DFT results

When KSbO2 in C2/c is calculated with PBEsol, the volume is 18.6 Å³ per atom. Experimentally, unstrained ZrO2 (tetragonal, P42/nmc) has a band gap of 5.8 eV. We ran WC on tetragonal zirconium dioxide (+3% shear, axes [100] and [001]) and found that its calculated band gap is 4.00 eV.